{"compound": "CsNaBa2Hg2Te2Se2F2", "space_group": "C2/m", "system": "(010) surface", "method": "DFT (r2SCAN)", "ionisation energy [eV]": 2.56}